First-principles data

Ta6S (P-1)
functional: r2SCAN+rVV10
ρ: 15.30 g/cm³
energy above the lowest-energy combination of other phases: -12 meV atom⁻¹
E_coh: 7.92 eV/atom
total density of states (TDOS) at EF: 0.50 per eV per atom
measured: Ta6S (phase not stated): density 15.21 g/cm³ (x-ray)

tetragonal ordered Mg0.2Zn0.8Se (I-4)
functional: r2SCAN+rVV10
bulk elastic modulus: 64 GPa

Pd4Zn (R-3m)
functional: r²SCAN
heat of formation: -0.21 eV/atom

(130) orthorhombic Fe5Pt surface (Cmmm)
functional: r²SCAN
γ_surf: 2.47 J/m2

(210) cubic Ga16AsN15 surface (Im-3m)
functional: r²SCAN
remark: perhaps lowered by a distortion
γ_surf: 0.47 J/m2

orthorhombic Ag2SiO3 (P2_12_12_1)
functional: DD-RSH-CAM with spin-orbit coupling
calculated band gap: 3.11 eV

triclinic ordered AgGa0.0625Al0.9375Te0.5Se1.5 (P1)
functional: HSEsol
calculated band gap: 2.05 eV

ZrTa2C (Cmmm), interstitial F
functional: r²SCAN
F–host binding energy for a single guest atom: 2.08 eV
volume change on inserting one F atom: 10.0 Å³
Δμ_tot of the cell upon incorporation of a single F atom: 0.00 μ_B

BaSeO4 (Pnma)
functional: r²SCAN
heat of formation: -1.88 eV/atom
measured: formation enthalpy -280 kcal/mol (298 K)

trigonal SrCrTeO6 (P312)
functional: r²SCAN
bulk elastic modulus: 105 GPa

orthorhombic HfCd7Sb16 (I222)
functional: r2SCAN+rVV10
net spin moment: 0.00 μB/atom

(31-3) monoclinic Er2Pd5Au5 surface (C2/m)
functional: RPBE
γ_surf: 0.86 J/m2

monoclinic Nd5As2O10Cl (C2/m)
functional: r2SCAN+rVV10
remark: 4f moments left out
net spin moment: 0.00 μB/atom

defect chalcopyrite ZnGa2Se4 (I-4)
functional: r2SCAN+rVV10
calculated minimum direct band gap: 2.06 eV
measured: band gap 2.2 eV (defect chalcopyrite, 298 K, approximate)

tetragonal ordered Mg0.5Cd0.5SiP2 (I-4), palladium interstitial defect
functional: r2SCAN, against HSE06's band edges
donor ionisation energy (EC − ED): 1.66 eV
deepest defect energy level (above the VBM or below the CBM, whichever is closer): 0.45 eV

(110) tetragonal Zr7Pd3 surface (P4/mmm)
functional: r²SCAN
γ_surf: 1.78 J/m2

orthorhombic Ba2TeBr2 (Pnma)
functional: r²SCAN
modulus of rigidity (G): 10 GPa
Young's modulus of elasticity: 25 GPa

orthorhombic MgZn2S3 (Cmc2_1), neutral vacant zinc site, Zn-rich growth conditions
functional: r2SCAN+rVV10
E_f: 4.73 eV

hexagonal Co2Si3 (P6_3cm), without spin polarization
functional: r²SCAN
ρ: 5.44 g/cm³
E_coh: 4.99 eV/atom
total density of states (TDOS) at EF: 0.315 per eV per atom

orthorhombic V2Mo2O11 (Pnma), element: O, u: Mo 1
functional: r2SCAN+U with 1 eV on Mo
surface V_O formation energy: 1.97 eV

tetragonal Ga2BiP (I-42d)
functional: HSE06+D3
V/N: 24.3 A^3/atom

monoclinic Ti3Te4 (C2/m)
functional: r²SCAN
heat of formation: -0.86 eV/atom

cubic Y4Si3 (I-43d), chlorine interstitial defect
functional: r²SCAN
volume change on inserting one Cl atom: 25.4 Å³
Δμ_tot of the cell upon incorporation of a single Cl atom: 0.00 μ_B

tetragonal HfZn8Si7Sb16 (I-4)
functional: HSEsol
ρ: 5.41 g/cm³
energy above the lowest-energy combination of other phases: 118 meV atom⁻¹